Formula; Case; Method; Remark; Result
bilayer of H-WSeTe (Se-W-Te from the bottom) in AbA BcB stacking; stacking notation starts at the bottom, capitals mark anions; optB86b-vdW; not checked against measurements; "valence band edge E_v relative to the vacuum above the top surface -4.261 eV; conduction band minimum relative to the top vacuum level -3.344 eV"
Si4O5N2 (amorphous); reaction Si-N + HBr → Si-Br + H-N of one molecule with one Si-N bond, one representative scissile bond of 1.73 Å making angles of 107° and 129° at N, first shells: 2 O and 2 N around the attacked Si, 3 Si around the leaving N; rev-vdW-DF2 on r2SCAN+rVV10 geometries; "the same calculation in r2SCAN+rVV10 missed its lab check on reaction energies; a learned potential made the glass; the attacked bond doesn't fully break"; ΔE_rxn (vs. free molecule + empty glass, negative = favourable) 1.49 eV
monoclinic HfO2; Zr_Hf–Nb_Hf pair, charge 0, spin 1/2, about C1 symmetry, nucleus: Hf with 7 O at 2.05 to 2.25 Å, 3.45 Å from the atom with the most spin; DD-PBE0 on HSE06 geometries; -; net unpaired spin inside the atomic Voronoi polyhedron 0.004 electrons
hydroxylated α-Al2O3(1-102), with 4.1 terminal OH and 4.1 bridging OH per nm²; "Cl atom (bonded to Hf, and to Al of the surface; accepting an H bond from O; one of 2 alike) of intact adsorbed HfCl4, coverage 0.82 per nm²"; HSE06 ΔSCF on r2SCAN+rVV10 geometries; "its lab check passed, but had no case like this; a bond of the surface opens"; Cl 2p3/2 BE (vs. E_vac of the adsorbate-free surface, one-point calibration to experiment) 203.64 eV
polar orthorhombic (Pca21) ZrO2 with Ca on 3.12% of the cation sites, compensating vacancies on 1.56% of the O sites and uncompensated vacancies on 3.12% of the O sites; stress-free, one quasi-random Zr31CaO61 cell, uniform polarization reversal with the polar and spacer layers swapping roles; r2SCAN+rVV10; "this method missed its lab check; an electronic state is unsure; real films switch at far lower fields"; "intrinsic coercive field from max. dE/dP along the path, forward switching 7.1 MV/cm; homogeneous-switching coercive field from the path's steepest slope, backward 4.5 MV/cm"
LaAlO3 (amorphous); one He atom, at one cell's lowest site, centred 2.56 Å from the nearest atom of the undisturbed glass, closest contacts He to O 2.62 Å and He to O 2.63 Å; PBE0-D3(BJ) on r2SCAN+rVV10 geometries; "not checked against measurements; a learned potential made the glass"; incorporation energy relative to the isolated gas species (negative if bound) 0.10 eV
amorphous Si3N4 surface with F and NH densities of 4.3 and 4.3 nm⁻², respectively; "surface N atom (bonded to H and 2 Si, and to Hf of the adsorbate; 0.8 Å below the adsorbate-free surface's top heavy atom) beside intact adsorbed HfCl4, adsorbate coverage of 0.86 per nm²"; PBEsol ΔSCF on r2SCAN+rVV10 geometries; "its lab check passed, but had no case like this; one small patch, and a learned potential made the glass; the surface is metastable, as it has a lower form"; "N 1s BE (vs. E_vac of the adsorbate-free surface, one-point calibration to experiment) 403.49 eV; ΔE_B(N 1s) relative to the substrate line 0.56 eV"
the reaction SiIOCH3* → SiOCH3* + I* on Si-terminated ZrSi2(021) (axes c < a < b); -; harmonic transition-state theory on rev-vdW-DF2; this method missed its lab check on barriers; "log10 of the forward rate constant in s⁻¹ at 200 °C 10.6; log10 of the forward rate constant in s⁻¹ at 300 °C 11.0; log10 of the forward rate constant in s⁻¹ at 400 °C 11.2; log10 of the backward rate constant in site⁻¹ s⁻¹ at 300 °C and unit coverages 2.7"
sinoite (Si2N2O); B_Si, net spin moment: 2 μB for charge +1, 1 μB for charge 0; HISS; such barriers missed their lab check, and real ones can be far lower; "hole capture barrier E_b (classical, CCD, initial charge state q = 0) 0.04 eV; Marcus hole-capture barrier, q = 0 0.04 eV"
monoclinic ZrO2; C_O, at the O site with 4 Zr neighbors (average distance 2.21 Å), spin moment 0 μB in the 0 charge state and 1 μB in the -1 charge state, with the 0 charge state in a metastable structure; DD-r2SCAN + one-dimensional multiphonon theory with HSE06 coupling; "one charge is never the lowest (negative U); a lower electronic state was found; the carrier changes its orbital on the way; one vibration describes it poorly; from an extrapolated curve; such values missed their lab check badly, and real capture can be far faster"; σ_n(T = 300 K) for direct multiphonon capture of an electron at a defect of charge 0 5e-16 cm²
Ge(111) covered by 1 ML H (one per top Ge atom); etch step (*Ge)SiHCl2 + H(g) → *Ge• + SiH2Cl2(g) (H• breaking the last Si-Ge back bond, from the Si side), 1.25 nm² supercell; r2SCAN+rVV10; "not checked against measurements; its electronic state is in doubt"; "E_rxn, isolated reactants to isolated products -1.04 eV; reaction energy from the separated reactants to the adsorbed products, before desorption -1.28 eV; desorption energy of the volatile product 0.23 eV"
dissociation of Al(CH3)3* into Al(CH3)2* and CH3* on the Al-terminated Al3Ti(110) slab precovered by CH3CH(CH3)O at 3.6 per nm²; supercell area of 1.4 nm²; r2SCAN+rVV10//rev-vdW-DF2; "the same calculation in rev-vdW-DF2 missed its lab check on clean surfaces' barriers; the layer rearranges into a higher form than its reference, and a lower one may exist; an adsorbed state may be short-lived; the saddle has no imaginary mode on a rigid slab"; reverse reaction barrier with respect to separately adsorbed products 1.09 eV
amorphous indium gallium oxide with an atomic In:Ga ratio of 1:5; "Ga atom (bonded to 4 O; 2.81 Å from the defect) at interstitial H (charge -1; as H on metal; nearest metals In at 1.8 Å, In at 2.0 Å, Ga at 2.8 Å, Ga at 2.8 Å and In at 3.2 Å)"; r2SCAN; "such values missed their lab check; a learned potential made the glass; usually not the lowest form at this charge; includes a lasting rearrangement of the glass"; "nuclear quadrupole coupling constant C_Q of ⁷¹Ga -18.3 MHz; EFG asymmetry parameter η 0.48"
interstitial carbon near the interface between Si4O5N2 and Si(001); 0.7 Å into the Si from interface 2, bonded to 1 H + 3 Si at charge +2, bonded to 3 Si at charge -2, Fermi level at the VBM of Si, against graphite; r2SCAN; "one site in one model; the defect moves or rebonds away from this site; not checked against measurements"; "E_f (q = +2) 3.18 eV; E_f (q = +1) 1.96 eV"
the aqueous cleavage of the Si-H bond of Si(SiH3)2(OH)-H (a cluster model of silicon) by NH2O⁻; 3 further explicit waters, etchant at 1 mol/L, associative path; ωB97M-V/C-PCM//B3LYP-D4; this method missed its lab check; "activation free energy at 25 °C (largest rise from the reactants or any earlier minimum) 54.6 kJ mol⁻¹; log10 of the Eyring rate constant per bond (s⁻¹) at 25 °C and 1 M etchant 3.2"
a-In–Ga–Zn–O with cation ratio In:Ga:Zn = 2:1:3; "Zn atom (neighbours O at 1.90, 1.91, 2.04, 2.19 and 2.43 Å; nearest metal Zn at 2.58 Å; 2.49 Å from the defect) at interstitial H (charge +1; as a hydroxyl; nearest metals Zn at 2.4 Å, Zn at 2.5 Å, In at 2.5 Å, Ga at 2.7 Å and In at 2.7 Å)"; LAK on r2SCAN geometries; "such values missed their lab check; a learned potential made the glass; includes a lasting rearrangement of the glass"; "electric quadrupole interaction constant C_Q(⁶⁷Zn) 28.9 MHz; EFG asymmetry parameter η 0.66"
silicon-rich a-SiN:H ([H] = 13 at.%, cell composition Si52N56H16); reaction Si-N + HCl → Si-Cl + H-N of one molecule with one Si-N bond, one representative bond, d(Si–N) = 1.71 Å, forming ∠Si–N–Si = 105° and 117°, attacked Si bound to 4 N, leaving N to 3 Si; r2SCAN on r2SCAN+rVV10 geometries; "the same calculation in r2SCAN+rVV10 missed its lab check on reaction energies; the glass is a bond-switching model; the attacked bond doesn't fully break"; ΔE_rxn (vs. free molecule + empty glass, negative = favourable) 1.29 eV
a free-standing (-111) film of 6 cation layers cut from monoclinic (P21/c) HfO2; 2×1 cell, bare, doped with 2 Y for Hf and 1 O vacancy per 87 Å² cell, dopants in the middle layers; r2SCAN+rVV10; not checked against measurements; "layer-resolved mean bond-vector change on doping, cation layer 1 from either surface, face-averaged 0.03 Å; layer-resolved mean bond-vector change on doping, cation layer 2 from either surface, face-averaged 0.05 Å; layer-resolved mean bond-vector change on doping, cation layer 3 from either surface, face-averaged 0.15 Å"
the reaction AlH2F* → AlH2* + F* on Al-terminated D023-ZrAl3(110); -; rev-vdW-DF2; this method puts whole depositions too far uphill; ΔE_r (each adsorbed species calculated separately) 0.23 eV
otherwise bare InP(110); reaction Cl* + H* → HCl(g) (recombinative desorption) at two bonded surface atoms (In-Cl and P-H), 1.47 nm² supercell; r2SCAN+rVV10; -; "zero-point energy correction to the activation energy -0.11 eV; zero-point correction to ΔE_rxn, to the separated products -0.06 eV"
hydroxylated rutile-SnO2(110) carrying 4.7 terminal OH nm⁻² and 4.7 bridging OH nm⁻²; "reaction O-InCl2* + H2O → O-InCl(OH)* + HCl (co-reactant's ligand exchange; following O-H* + InCl3 → O-InCl2* + HCl; the grafted In is bonded to one O and one OH of the surface), 1.29 nm² supercell"; transition-state theory on ωB97M-V//r2SCAN+rVV10; "r2SCAN+rVV10 missed its lab check on barriers; sensitive to the slab's thickness; the products lie above the transition state"; log10 of the rate constant in s⁻¹ from the adsorbed state at 400 °C 4.6
amorphous indium zinc oxide with an atomic In:Zn ratio of 2:1; "In atom (bonded to 5 O; to 6 O without the defect; 2.60 Å from the defect) at an O vacancy (charge +2; the missing O was bonded to 3 In and 1 Zn; nearest metals Zn at 2.0 Å, In at 2.4 Å, In at 2.5 Å, In at 2.6 Å and In at 3.3 Å)"; LAK on r2SCAN geometries; "such values missed their lab check, which had only other elements; a learned potential made the glass"; ¹¹⁵In NMR quadrupolar coupling parameter C_Q 364 MHz
a free-standing (110) film of 4 cation layers cut from α-PbO2-type (Pbcn) TiO2; indexed on a 4.5 × 5.5 × 4.9 Å cell, with 2 HF taken up on each face per 35 Å² cell; r2SCAN on r2SCAN+rVV10 geometries; "not checked against measurements; these methods wrongly put other TiO2 phases below rutile"; "excess energy over bulk rutile (space group P42/mnm) and isolated HF at 0 K -162.1 meV per cation; bulk transformation energy from rutile (P42/mnm) to the polymorph from which the slab was cut -19.5 meV per cation"
the gas-phase abstraction RhF6 + GeH3 → RhF5 + GeH3F; -; CCSD(T)//ωB97X-D3(BJ); the same calculation in ωB97M-V missed its lab check on transition metals' reaction enthalpies; reaction enthalpy ΔH_r (298 K) -362.8 kJ mol⁻¹